Calculated properties

Pb at the Σ7 symmetric tilt GB with (321) boundary plane and [-111] rotation axis in fcc Au, substitutional at an Au site 0.6 Å from the GB plane, one solute per 0.95 nm² by r2SCAN (remark: this method missed its lab check) → segregation energy relative to a substitutional site in bulk Au (negative = favorable segregation) -0.41 eV
neutral Si–Ge bond hydrolysis in Si(GeH3)2F–GeH3 (SiGe cluster model) in water, microsolvated by 3 additional waters, in pure water, associative channel by ωB97M-V/C-PCM//B3LYP-D4 (remark: this method missed its lab check) → relative free energy of the product complex (PC) at 25 °C, with the sum of the isolated reactants set to zero -55.1 kJ/mol